Calculated properties

Calculations on an N atom (in C6H16N2Zr; bonded to 2 C and Zr; one of 2 alike) of the adsorbed product of the step O-H* + O-Zr(NEtMe)3* → (O)2Zr(NEtMe)2* + HNEtMe (earlier: Zr(NEtMe)4 binds at O-H and loses NEtMe as HNEtMe) on amorphous InGaZnO4 with 6.9 OH per nm² (coverage 0.86 per nm²) with r2SCAN ΔSCF on r2SCAN+rVV10 geometries (remark: not checked against measurements; one small patch, and a learned potential made the glass; the surface is metastable, as it has a lower form; the product may have lower forms) yield a N 1s core-level shift with respect to N bound to 2 C and Zr in gaseous Zr(NEtMe)4 of -0.44 eV, an initial-state part of the N 1s shift (relative to N bonded to 2 C and Zr in gaseous Zr(NEtMe)4) of 0.28 eV and a final-state (screening) part of the N 1s shift (relative to N bonded to 2 C and Zr in gaseous Zr(NEtMe)4) of -0.72 eV.